DFT results

r2SCAN+rVV10 gives the reaction Si-CH3 + HCl → Si-Cl + CH4 of one molecule with one Si-CH3 bond in amorphous Si36N22C28H54 (SiCN:H, [H] = 39 at.%) (at one 1.87 Å bond picked as typical, with the attacked Si bonded to 4 C, and the leaving C to 3 H and 1 Si at angles of 111°, 111° and 112° to the bond, at the transition state) (remark: the glass is a bond-switching model; a higher saddle may lie on the way) a partial charge of the attacked silicon from Bader analysis of 2.74 e, an AIM charge on the departing carbon atom of -0.64 e, a partial charge (Bader) on the molecule's Cl of -0.70 e and a partial charge (Bader) on the transferred H of 0.30 e.

r2SCAN+rVV10 predicts that the reaction Si-O + HCl → Si-Cl + H-O of one molecule with one Si-O bond in organosilicate glass (SiCOH) with CH3/Si = 1 (Si22C22O33H66 model) (at one 1.64 Å bond picked for a low transition state, with the attacked Si bonded to O at 1.62, O at 1.64, O at 1.65 and C at 1.84 Å, and the leaving O to 2 Si at an angle of 127° to the bond, with the molecule beside it, before it reacts) (remark: the glass is a bond-switching model) has a partial charge of the attacked silicon from Bader analysis of 3.14 e, an AIM charge on the departing oxygen atom of -1.63 e, a partial charge (Bader) on the molecule's Cl of -0.41 e and a partial charge (Bader) on the transferred H of 0.38 e.

r2SCAN+rVV10 predicts that the reaction Si-CH3 + HCl → Si-Cl + CH4 of one molecule with one Si-CH3 bond in organosilicate glass (SiCOH) with two methyl groups to three Si (modelled as Si27C18O45H54) (at one 1.84 Å bond picked for a low transition state, with the attacked Si bonded to 3 O and 1 C, and the leaving C to 3 H and 1 Si at angles of 109°, 112° and 112° to the bond, at the transition state) (remark: the glass is a bond-switching model) has a partial charge of the attacked silicon from Bader analysis of 3.17 e, an AIM charge on the departing carbon atom of -0.36 e, a partial charge (Bader) on the molecule's Cl of -0.74 e and a partial charge (Bader) on the transferred H of 0.00 e.

r2SCAN+rVV10 gives the reaction Si-O + H2O → Si-OH + H-O of one molecule with one Si-O bond in densified form of amorphous SiO2 (at a representative 1.61 Å Si–O bond, attacked Si coordinated by 4 O, leaving O by 2 Si, Si–O–Si angle 143°, before adsorption of the molecule) (remark: the glass is a bond-switching model) a partial charge of the attacked silicon from Bader analysis of 3.28 e and an AIM charge on the departing oxygen atom of -1.63 e.

r2SCAN+rVV10 predicts that the reaction Si-O + H2O → Si-OH + H-O of one molecule with one Si-O bond in amorphous SiOₓ with x = 1.5 (modelled as Si44O66) (at one 1.63 Å bond picked for a low product, with the attacked Si bonded to 4 O, and the leaving O to 2 Si at an angle of 153° to the bond, with the molecule beside it, before it reacts) (remark: the glass is a bond-switching model) has a partial charge of the attacked silicon from Bader analysis of 3.26 e, an AIM charge on the departing oxygen atom of -1.64 e, a partial charge (Bader) on the molecule's O of -1.27 e and a partial charge (Bader) on the transferred H of 0.63 e.

r2SCAN+rVV10 predicts that the reaction Si-O + HF → Si-F + H-O of one molecule with one Si-O bond in fluorosilicate glass (SiOF) with 7% F (modelled as Si36F8O68) (at one 1.63 Å bond picked for a low product, with the attacked Si bonded to 4 O, and the leaving O to 2 Si at an angle of 123° to the bond, before the molecule comes) (remark: the glass is a bond-switching model) has a partial charge of the attacked silicon from Bader analysis of 3.26 e and an AIM charge on the departing oxygen atom of -1.63 e.

r2SCAN+rVV10 gives the reaction Si-O + HCl → Si-Cl + H-O of one molecule with one Si-O bond in low-k organosilicate glass (SiCOH) with a 1:3 CH3:Si ratio (Si30C10O55H30 supercell) (transition state of attack on Si bonded to 3 O and 1 C at one representative 1.63 Å bond, displacing O bonded to 2 Si at 144° to that bond) (remark: the glass is a bond-switching model; the highest of 2 saddles) a partial charge of the attacked silicon from Bader analysis of 3.05 e, an AIM charge on the departing oxygen atom of -1.49 e, a partial charge (Bader) on the molecule's Cl of -0.77 e and a partial charge (Bader) on the transferred H of 0.66 e.

r2SCAN+rVV10 gives the reaction Si-O + NH3 → Si-NH2 + H-O of one molecule with one Si-O bond in BPSG dielectric containing three boron and two phosphorus atoms per 14 silicon atoms (represented by Si28B6P4O75) (single typical site, bond length 1.64 Å, target Si coordination: 4 O, leaving O coordination: 2 Si, bond angle at O: 128°, molecule alongside but not yet reacted) (remark: the glass is a bond-switching model; other bonds change too) a partial charge of the attacked silicon from Bader analysis of 3.27 e, an AIM charge on the departing oxygen atom of -1.63 e, a partial charge (Bader) on the molecule's N of -1.34 e and a partial charge (Bader) on the transferred H of 0.48 e.

r2SCAN+rVV10 predicts that the reaction Si-O + HF → Si-F + H-O of one molecule with one Si-O bond in glassy Si2N2O (pre-reaction complex at one representative 1.64 Å Si–O bond, attacked Si coordinated by 1 O and 3 N, leaving O by 2 Si, Si–O–Si angle 122°) (remark: a learned potential made the glass) has a partial charge of the attacked silicon from Bader analysis of 3.11 e, an AIM charge on the departing oxygen atom of -1.64 e, a partial charge (Bader) on the molecule's F of -0.80 e and a partial charge (Bader) on the transferred H of 0.69 e.

r2SCAN+rVV10 predicts that the reaction Si-O + H2O → Si-OH + H-O of one molecule with one Si-O bond in amorphous Si4O5N2 (at one 1.64 Å bond picked for a low transition state, with the attacked Si bonded to 3 O and 1 N, and the leaving O to 2 Si at an angle of 94° to the bond, before the molecule comes) (remark: a learned potential made the glass) has a partial charge of the attacked silicon from Bader analysis of 3.21 e and an AIM charge on the departing oxygen atom of -1.61 e.

r2SCAN+rVV10 gives the reaction Si-O + HF → Si-F + H-O of one molecule with one Si-O bond in BSG oxide with a 4:15 B-to-Si atomic ratio (simulation cell Si30B8O72) (product structure from scission of a representative 1.61 Å bond in a 148° Si–O–Si bridge, target Si originally bound to 4 O, departing O to 2 Si) (remark: the glass is a bond-switching model) a partial charge of the attacked silicon from Bader analysis of 3.28 e, an AIM charge on the departing oxygen atom of -1.47 e, a partial charge (Bader) on the molecule's F of -0.85 e and a partial charge (Bader) on the transferred H of 0.66 e.

r2SCAN+rVV10 gives the reaction Si-N + HF → Si-F + H-N of one molecule with one Si-N bond in amorphous SiOCN with 11% H (modelled as Si40O40N18C10H14) (at one 1.73 Å bond picked for a low transition state, with the attacked Si bonded to 3 O and 1 N, and the leaving N to 1 H and 2 Si at angles of 116° and 116° to the bond, in the product) (remark: the glass is a bond-switching model) a partial charge of the attacked silicon from Bader analysis of 3.27 e, an AIM charge on the departing nitrogen atom of -1.64 e, a partial charge (Bader) on the molecule's F of -0.86 e and a partial charge (Bader) on the transferred H of 0.44 e.

r2SCAN+rVV10 gives the reaction Si-H + HF → Si-F + H2 of one molecule with one Si-H bond in hydrogenated amorphous silicon nitride (SiN:H) with 20% H (modelled as Si44N62H26) (at one 1.47 Å bond picked as typical, with the attacked Si bonded to H at 1.47, N at 1.72, N at 1.75 and N at 1.85 Å, and the leaving H to 1 Si, at the transition state) (remark: the glass is a bond-switching model) a partial charge of the attacked silicon from Bader analysis of 3.01 e, an AIM charge on the departing hydrogen atom of -0.54 e, a partial charge (Bader) on the molecule's F of -0.77 e and a partial charge (Bader) on the transferred H of 0.51 e.

r2SCAN+rVV10 predicts that the reaction Si-O + H2 → Si-H + H-O of one molecule with one Si-O bond in glassy HfSiO4 (product structure from scission of a representative 1.61 Å bond in a 136° Si–O–Si bridge, target Si originally bound to 4 O, departing O to 2 Si) (remark: a learned potential made the glass; other bonds change too; the attacked bond doesn't fully break) has a partial charge of the attacked silicon from Bader analysis of 3.10 e, an AIM charge on the departing oxygen atom of -1.50 e, a q_Bader(attacking H of the molecule) of -0.66 e and a partial charge (Bader) on the transferred H of 0.67 e.

r2SCAN+rVV10 gives the reaction Si-O + HF → Si-F + H-O of one molecule with one Si-O bond in amorphous SiO2 with one OH group per six Si atoms (Si36O75H6 model) (at one 1.62 Å bond picked for a low product, with the attacked Si bonded to 4 O, and the leaving O to 2 Si at an angle of 138° to the bond, in the product) (remark: the glass is a bond-switching model) a partial charge of the attacked silicon from Bader analysis of 3.28 e, an AIM charge on the departing oxygen atom of -1.46 e, a partial charge (Bader) on the molecule's F of -0.85 e and a partial charge (Bader) on the transferred H of 0.65 e.

r2SCAN+rVV10 predicts that the reaction Si-O + HF → Si-F + H-O of one molecule with one Si-O bond in glassy MgSiO3 (at one 1.62 Å bond picked as typical, with the attacked Si bonded to 4 O, and the leaving O to 1 Si and 2 Mg at angles of 98° and 130° to the bond, in the product) (remark: a learned potential made the glass; other bonds change too) has a partial charge of the attacked silicon from Bader analysis of 3.25 e, an AIM charge on the departing oxygen atom of -1.44 e, a partial charge (Bader) on the molecule's F of -0.88 e and a partial charge (Bader) on the transferred H of 0.61 e.